When the Cl–vacancy complex in Rh (Fm-3m) (Cl neighboring 12 Rh, incl. vacancy formation, μ_Cl from HCl with H2 as product) is calculated with DFT-r2SCAN (remark: not checked against measurements), the solution energy (without zero-point energy) is 3.68 eV and the solution energy (with zero-point energy) is 3.66 eV.
When Ti(CH3CH(CH3)O)3(CH3C(CH3)O) adsorbed on Si/Ti-terminated C54-TiSi2(131) (axes a < b < c) is calculated with rev-vdW-DF2, the net Bader charge on the adsorbate is -1.30 e, the work function change on adsorption (one adsorbate per 1.84 nm²) is -0.77 eV and the highest harmonic wavenumber of the adsorbate is 3048 cm-1.
When gaseous ScCl2⁻ (singlet, anion of: scandium dichloride) is calculated with ωB97X-D3(BJ), the zero-point energy is 0.044 eV.
When the boron–vacancy complex (B_Si–V_N) in beta-Si3N4 (P63/m) (charge +1, spin 1/2, on the N site with 3 Si at a mean 1.73 Å, about Cs symmetry, nucleus: N with 3 Si at 1.70 to 1.75 Å, 1.7 Å from the atom with the most spin, mean of 2 alike) is calculated with DD-PBE0 on HSE06 geometries (remark: this charge is never the stable one), the isotropic ¹⁴N hyperfine coupling a is 7.40 MHz, the axial ¹⁴N hyperfine coupling b (A∥ = a + 2b) is 2.00 MHz, the quadrupole coupling eQVzz/h of ¹⁴N is -2.29 MHz and the net spin on the atom (in its Voronoi cell) is 0.037 electrons.
We ran ωB97M-V//ωB97X-D3(BJ) on the gas-phase dissociation Mn(OAc)2⁺ → Mn(OAc) + OAc⁺ (rearranged) (remark: not checked against measurements) and found that its dissociation energy at 0 K is 4.47 eV.
When the reaction Si-H* + SiCl4 → Si-Cl* + SiHCl3 on H/Si(110) (1 H on each first-layer Si) (1.25 nm² surface unit cell) is calculated with r²SCAN+rVV10 (remark: this method missed its lab check on barriers), the activation barrier (from the adsorbed state) is 1.95 eV and the transition-state energy (relative to the separated reactants) is 1.66 eV.
When gaseous SiMe(NC4H8) (name: methyl(pyrrolidino)silicon) is calculated with ωB97M-V//ωB97X-D3(BJ) (remark: more diffuse functions might bind the anion more; the ion is at best metastable), the Si 3p share of the extra electron's orbital in the relaxed anion is 81 %, the N 2p share of the extra electron's orbital in the relaxed anion is 6 %, the H 1s share of the extra electron's orbital in the relaxed anion is 5 %, the share of the extra electron's orbital in the relaxed anion that lies outside the free atoms' occupied shells is 8 % and the root-mean-square radius of the extra electron's orbital in the relaxed anion is 2.5 Å.
We ran r²SCAN+rVV10 on the ligand transfer O* + NbF5 → O-NbF4* + F*, which hands F to a top Cu atom (originally bonded to 1 O) on clean (111) surface of Cu2O (surface unit cell of 1.24 nm²) (remark: not checked against measurements; a higher saddle may lie on the way; a ligand has nearly transferred in the adsorbed state; a lower path may exist; a spin crossing wasn't calculated; a surface atom is also pulled from its site; an electron probably moves on adsorption; its electronic state is in doubt; much of the barrier may be the way back from a partly reacted state; other bonds change too; the surface has already gained unpaired spins) and found that its activation barrier (from the adsorbed state) is 0.83 eV.
We ran rev-vdW-DF2 on the band of the O-H stretch of hydrogen-bonded OH bonded to Ga (one mode per cell) on GaN(0001) with OH and H2O coadsorbed in a 3:1 ratio and occupying all top-layer Ga sites (1.0 nm² supercell) (remark: the slab has an unscreened polarization field) and found that its mean length of the stretching bonds is 0.983 Å.
When the gas-phase ion-pair formation e⁻ + Ir(CO)(PMe3) → Ir(PMe3)⁻ + CO⁺ + e⁻ is calculated with B2GP-PLYP-D3(BJ)//ωB97X-D3(BJ) (remark: not checked against measurements; includes a large, rough spin-orbit shift; a ground state's spin is unsure), the thermochemical threshold energy at 0 K is 16.07 eV.
We ran transition-state theory on r²SCAN+rVV10 on the reaction [C4H9S]* + HfCl4 → Cl* + [C4H9S]HfCl3* at a full inhibitor layer of butanethiol (bound by BuSH → C4H9S* + ½ H2; 5.9 per nm²), less one molecule per cell, on bare Mo(110) slab (1.54 nm² supercell, gas pressure 10 Pa) (remark: not checked against measurements; from a constrained structure, not a true saddle; the separated products may be too high; the top may be a constrained point on the way into the layer; with estimated vibrations) and found that its log10 of the net rate per site in s⁻¹, ignoring competing reactions (150 °C) is -16.9, its log10 of the net rate per site in s⁻¹, ignoring competing reactions (250 °C) is -13.6 and its log10 of the net rate per site in s⁻¹, ignoring competing reactions (350 °C) is -11.4.
When the gas-phase dissociative ionization e⁻ + MoCl3(NMe2) → MoCl2(NMe2)⁺ + Cl + 2 e⁻ is calculated with r²SCAN-D4//ωB97X-D3(BJ) (remark: not checked against measurements), the thermochemical threshold energy at 0 K is 11.07 eV.
When an O atom (bonded to 2 In and 1 Ga; 2.77 Å from the defect) at interstitial H (charge -1; as a hydroxyl; nearest metals Ga at 2.4 Å, Zn at 2.5 Å, In at 2.6 Å, Zn at 2.7 Å and Ga at 3.1 Å) in amorphous indium gallium zinc oxide with an atomic ratio of In:Ga:Zn = 2:1:1 is calculated with HSE06 on r²SCAN geometries (remark: such values missed their lab check; a learned potential made the glass; metals trap two of the electrons, and in HSE06 such forms are almost never as stable as charge +1; includes a lasting rearrangement of the glass), the quadrupole coupling C_Q of ¹⁷O is 4.66 MHz.
We ran r²SCAN+rVV10 on a shorted capacitor of wurtzite Al0.75Sc0.25N (0001) between Hf(0001) electrodes (8 cation planes thick, ordered alloy with zigzag chains of the rarer cation, hcp Hf strained to fit the film, single domain) (remark: not checked against measurements; an interface reacted) and found that its out-of-plane polarization in the film's middle as a share of the bulk's is 102 %.
We ran optB88-vdW//rev-vdW-DF2 on Si2* → 2 Si* on Al/Co-terminated CoAl(110) (remark: not checked against measurements) and found that its reaction energy (each species adsorbed separately) is -0.18 eV.
When the wet-etch step in which HF in water breaks the Si(OH)F-Si bond on a Si(100)-like edge of the H-capped Si10 cage (3 extra explicit H2O, [etchant] = 1 M, associative pathway) is calculated with ωB97M-V/SMD//B3LYP-D4 (remark: this method missed its lab check), the gas-phase electronic part of the Gibbs energy barrier at 25 °C is 45.8 kJ/mol, the continuum solvation part of the Gibbs energy barrier at 25 °C is -53.1 kJ/mol, the zero-point part of the Gibbs energy barrier at 25 °C is 6.6 kJ/mol, the thermal enthalpy part of the Gibbs energy barrier at 25 °C is 1.2 kJ/mol and the entropic (-TΔS) part of the Gibbs energy barrier at 25 °C is 49.9 kJ/mol.
When Ag-doped W(110) (one substitutional Ag in the topmost layer) is calculated with BEEF-vdW on rescaled rev-vdW-DF2 geometries (remark: the same calculation in rev-vdW-DF2 missed its lab check on pure metals), the substitution energy (Ag taken from solid Ag, W returned to solid W) is 0.52 eV and the segregation energy (from the like site 4.4 Å deep, negative if this site is favored) is -2.08 eV.
When *Mo(NH)I4 → *Mo(HI)NI3 on β-Mo2N(001) (Mo/N termination) is calculated with r²SCAN+rVV10//rev-vdW-DF2 (remark: this method puts whole depositions too far uphill; a pose with a barely broken bond is lower; close to its periodic image, so may depend on the cell's size; a bond is so stretched that an adsorbate may be little more than its pieces), the reaction energy (each species adsorbed separately) is 1.92 eV.
We ran rev-vdW-DF2 on a bilayer of GaSe-type Ga2SSe (Se-Ga-Ga-S from the bottom) on H-MoTe2 sliding from AbA BaaB to AbA CbbC stacking (sites labeled bottom to top, uppercase for anions and lowercase for cations, strained to the same lattice parameter) (remark: not checked against measurements; sensitive to the choice of valence shells) and found that its interlayer binding energy (in AbA BaaB stacking) is 19.32 meV/Å², its sliding barrier (out of AbA BaaB stacking) is 23.32 meV per unit cell, its sliding barrier per area (out of AbA BaaB stacking) is 2.075 meV/Å², its sliding barrier (out of AbA CbbC stacking) is 7.29 meV per unit cell and its peak interlayer shear stress (out of AbA BaaB stacking) is 423 MPa.
We ran HSE06 on r²SCAN geometries on an O atom (bonded to 3 In and 1 Zn; 3.06 Å from the defect) at an O vacancy (charge +2; the missing O was bonded to 2 In and 2 Zn; nearest metals Zn at 2.4 Å, In at 2.4 Å, In at 2.4 Å, Zn at 2.9 Å and Zn at 3.4 Å) in amorphous In-Ga-Zn oxide (In:Ga:Zn = 1:1:4) (remark: such values missed their lab check; a learned potential made the glass) and found that its quadrupole coupling C_Q of ¹⁷O is -3.15 MHz.
We ran r²SCAN-D4//ωB97X-D3(BJ) on the gas-phase ion-pair formation e⁻ + IrCp(C2H4)(CO) → IrCp(CO)⁻ + C2H4⁺ + e⁻ (remark: not checked against measurements) and found that its thermochemical threshold energy at 0 K is 11.18 eV.
We ran r²SCAN + SOC on LaZn4 (Cmcm) (r²SCAN geometry, c < a < b setting) and found that its ballistic conductance per area (across the (001) plane) is 0.484 ×10¹⁵ S/m², its ballistic conductance per area (across the (100) plane) is 0.398 ×10¹⁵ S/m², its ballistic conductance per area (across the (010) plane) is 0.393 ×10¹⁵ S/m², its ballistic conductance per area (across the (110) plane) is 0.401 ×10¹⁵ S/m², its ballistic conductance per area (across the (101) plane) is 0.446 ×10¹⁵ S/m² and its ballistic conductance per area (across the (011) plane) is 0.473 ×10¹⁵ S/m².
When an ordered monolayer of the thiol C6H5F9S (R-SH → RS* + ½ H2, R = 1H,1H,2H,2H-perfluorohexyl) on unmodified silver (111) is calculated with BEEF-vdW on rev-vdW-DF2 geometries (remark: not checked against measurements; without the metal adatoms that real thiolates bind; a small difference, which magnifies errors), the reaction energy per added molecule (on going from 2.32 to 2.78 per nm², negative if favourable) is -1.0 eV and the reaction energy per added molecule (on going from 2.78 to 3.47 per nm², negative if favourable) is -1.0 eV.
When the removal of one surface atom as NH3(g) on AlN(10-10), with one NH2 on each top Al and one H on each top N, after adsorbing 2.2 HCl per nm² (0.93 nm² cell) is calculated with RPBE//r²SCAN+rVV10 (remark: not checked against measurements; an upper bound), the removal energy (at the easiest site found, with any ligands taken from the surface) is 0.23 eV.
We ran PBEsol on rescaled r²SCAN geometries on cleavage through a sheet of interstitial B in the (0001) plane of Ru (P63/mmc) (3.95 B per nm² or 1 per 4 primitive cells of the plane, neutral cell, cut between atomic planes 2.13 Å apart) (remark: not checked against measurements) and found that its change in the rigid work of separation per B atom (from the pure crystal's) is -0.55 eV, its peak traction (in rigid separation, estimated at r2SCAN's peak opening) is 41.1 GPa and its relative change in the peak traction (from the pure crystal's, estimated at r2SCAN's peak opening) is -2.3 %.
When the reaction Al(CH2CHCH2)* → Al* + CH2CHCH2* on Al/Ni-terminated NiAl(110) is calculated with RPBE//rev-vdW-DF2 (remark: the saddle has no imaginary mode on a rigid slab), the activation barrier from the adsorbed reactant is 1.67 eV.
When the aqueous conversion of [HfF(OH)2(H2O)4]⁺ (pentagonal bipyramidal, singlet) to [HfF(OH)2(H2O)3]⁺ (octahedral, singlet) (water in the balanced reaction taken as liquid) is calculated with PBE0-D3(BJ)/SMD//B3LYP-D4 with no outer waters (remark: not checked against measurements), the standard Gibbs energy change at 25 °C is -17.3 kJ/mol.
When an excess La atom dissolved in P-doped SiO2 glass with P:Si of 1:8 (charge state 0, averaged over the lowest-energy site in each cell) is calculated with HSE06 on r²SCAN geometries (remark: not checked against measurements; the glass is a bond-switching model), the solution energy (against a free La atom) is -5.67 eV.
When hydrogen interstitial (H_i) in amorphous Ga-Zn oxide with Ga:Zn = 5:1 (174-atom cell, configuration 6) is calculated with DD-PBE0 (remark: a learned potential made the glass; not checked against measurements), the transition level below conduction band (+1/-1, between each charge's most stable site, counting only the hydride at -1) is 0.01 eV and the transition level below conduction band (+1/-1, between each charge's most stable site) is 0.18 eV.
We ran r²SCAN+rVV10 on the etch step (*C)3SiF + HF(g) → (*C)2SiF2 + *CH (HF breaking the Si-C back bond) on 4H-SiC(0001) surface with each topmost Si atom terminated by one H atom (0.98 nm² supercell) (remark: this method missed its lab check on barriers; on the hexagonally stacked one of this polytype's two terraces) and found that its activation barrier (from the adsorbed state) is 2.53 eV, its transition-state energy (relative to the separated reactants) is 2.28 eV and its reverse barrier is 1.53 eV.
When electron-impact cracking of La(SiH3)Cl2 gas to LaCl2⁺ + SiH3 + 2e⁻ is calculated with PBE0-D3(BJ)//ωB97X-D3(BJ) (remark: not checked against measurements), the thermochemical threshold energy at 0 K is 8.26 eV.
When antipolar orthorhombic (Pbca) ZrO2 with La on 12.5% of the cation sites and compensating vacancies on 3.12% of the O sites, with the dopants clustered on neighbouring sites (stress-free, Zr28La4O62 cell) is calculated with DFT-PBEsol (remark: not checked against measurements), the shortest edge of the pseudocubic cell is 5.095 Å, the middle edge of the pseudocubic cell is 5.174 Å and the longest edge of the pseudocubic cell is 5.284 Å.